DFT results

the gas-phase dissociative ionization e⁻ + C2H6 → C2H5⁺ + H + 2 e⁻ (parent molecule: ethane) was studied in B2GP-PLYP-D3(BJ)//ωB97X-D3(BJ) (remark: this method's mean absolute error is over its lab check's limit), where its thermochemical threshold energy at 0 K equals 12.28 eV.
the gas-phase dissociative ionization e⁻ + InCl2(dmp) → InCl2⁺ + dmp + 2 e⁻ (dmp: 3-dimethylaminopropyl) was studied in ωB97M-V//ωB97X-D3(BJ) (remark: not checked against measurements), where its thermochemical threshold energy at 0 K equals 11.68 eV.
Within r²SCAN-D4//ωB97X-D3(BJ), the gas-phase dissociative electron attachment e⁻ + AsH2(vinyl) → AsH(vinyl) + H⁻ (remark: not checked against measurements) is found to have a thermochemical threshold energy at 0 K of 2.14 eV.
the gas-phase dissociative ionization e⁻ + SiH2(thf) → SiH2⁺ + THF + 2 e⁻ (thf: tetrahydrofuran) was studied in B2GP-PLYP-D3(BJ)//ωB97X-D3(BJ) (remark: not checked against measurements), where its thermochemical threshold energy at 0 K equals 9.86 eV.
the gas-phase dissociative electron attachment e⁻ + CHClI2 → CHClI + I⁻ was studied in B2GP-PLYP-D3(BJ)//ωB97X-D3(BJ) (remark: not checked against measurements), where its thermochemical threshold energy at 0 K equals -1.03 eV.
dissociative electron attachment to gas-phase SeO2F2 yielding O⁻ and SeOF2 was studied in ωB97M-V//ωB97X-D3(BJ) (remark: not checked against measurements), where its thermochemical threshold energy at 0 K equals 0.56 eV.
Within PBE0-D3(BJ)//ωB97X-D3(BJ), the gas-phase dissociative electron attachment e⁻ + IrCp(NH3) → IrCp⁻ + NH3 (remark: not checked against measurements) is found to have a thermochemical threshold energy at 0 K of 0.50 eV.
Within B2GP-PLYP-D3(BJ)//ωB97X-D3(BJ), dissociative electron attachment to gas-phase GeH2 yielding H⁻ and GeH (remark: not checked against measurements) is found to have a thermochemical threshold energy at 0 K of 2.33 eV.
the reaction W(PF3)3(g) + e⁻ → W(PF3)2(g) + PF3⁺(g) + 2e⁻ was studied in r²SCAN-D4//ωB97X-D3(BJ) (remark: not checked against measurements), where its thermochemical threshold energy at 0 K equals 14.02 eV.
the gas-phase dissociative electron attachment e⁻ + CuCp(PF3) → CuCp⁻ + PF3 was studied in r²SCAN-D4//ωB97X-D3(BJ) (remark: not checked against measurements; a structure keeps a stray imaginary mode), where its thermochemical threshold energy at 0 K equals 1.33 eV.
Within B2GP-PLYP-D3(BJ)//ωB97X-D3(BJ), the gas-phase dissociative electron attachment e⁻ + PF2Br → PF2⁻ + Br (remark: not checked against measurements) is found to have a thermochemical threshold energy at 0 K of 2.24 eV.
Within ωB97M-V//ωB97X-D3(BJ), the gas-phase dissociative electron attachment e⁻ + AlMe2(NEt2) → AlMe2 + NEt2⁻ (remark: not checked against measurements) is found to have a thermochemical threshold energy at 0 K of 3.44 eV.
the gas-phase dissociative electron attachment e⁻ + GeFI → GeF⁻ + I was studied in ωB97M-V//ωB97X-D3(BJ) (remark: not checked against measurements), where its thermochemical threshold energy at 0 K equals 1.86 eV.
Within PBE0-D3(BJ)//ωB97X-D3(BJ), the gas-phase dissociative electron attachment e⁻ + Hthd → (CH3)3CCCHC(O)C(CH3)3⁻ + OH (parent molecule: 2,2,6,6-tetramethyl-3,5-heptanedione (enol)) (remark: not checked against measurements) is found to have a thermochemical threshold energy at 0 K of 3.77 eV.
the reaction TaCl2(NH2)(g) + e⁻ → TaCl2(g) + NH2⁺(g) + 2e⁻ was studied in PBE0-D3(BJ)//ωB97X-D3(BJ) (remark: not checked against measurements; a ground state's spin is unsure), where its thermochemical threshold energy at 0 K equals 15.42 eV.
Within ωB97M-V//ωB97X-D3(BJ), the gas-phase dissociative electron attachment e⁻ + TiCl4(NCMe) → TiCl4⁻ + MeCN (NCMe: acetonitrile) (remark: not checked against measurements) is found to have a thermochemical threshold energy at 0 K of -2.74 eV.